We ran r2SCAN on a (1 1 0) slab of NbCrGaO₆ in P4₂nm (terminated by 3 O, with Ga₂Cr₂Nb₂O₆ beneath) and found that its electron work function is 6.26 eV.

When a N dopant on an O site in rhombohedral samarium oxyfluoride is calculated with DD-RSH-CAM (remark: further charges may be stable; 4f levels left out), the E(3+/2+) - E_VBM is 2.79 eV, the E_CBM - E(3+/2+) is 5.21 eV, the E(2+/0) - E_VBM is 3.42 eV, the E_CBM - E(2+/0) is 4.58 eV, the E(0/−) - E_VBM is 3.57 eV and the E_CBM - E(0/−) is 4.42 eV.

When a native As interstitial in K₃BAs₂ in C2/c is calculated with r²SCAN+rVV10 with HSE06 band edges (remark: further charges may be stable), the number of singly occupied orbitals in the 0 charge state is 1 and the number of singly occupied orbitals in the -1 charge state is 0.00.

We ran r²SCAN with HSE06 band edges on a Zr dopant on a Lu site in lutetium gallium garnet in Ia3̄d (remark: further charges may be stable) and found that its luminescence band width at 300 K for capture of a hole by the defect with charge 0 is 0.60 eV.

We ran r²SCAN+rVV10 on a (112̄0) slab of Bi₅HfLa₃ in P6₃/mcm (La-terminated, with Bi, 2 La, 2 Bi and Hf₂Bi₄ beneath) and found that its mean in-plane tensile surface stress is 0.7 N/m.

When cubic zirconium tungstate in P2₁3 is calculated with r2SCAN, the E_f is -2.66 eV atom⁻¹.

When a Bi-site vacancy in MgBi₂S₄ in C2/m (on the 4i (0.35, 0, 0.14) site) is calculated with r²SCAN with HSE06 band edges, the E(+/−) - E_VBM is 0.85 eV, the E_CBM - E(+/−) is 1.48 eV, the E(−/3−) - E_VBM is 0.95 eV and the E_CBM - E(−/3−) is 1.38 eV.

When the (001) surface of SrLa2RhO6 in P21/c (ending in O over 2 La, from the bulk band edges) is calculated with HSE06, the E_vac − E_CBM is 2.49 eV.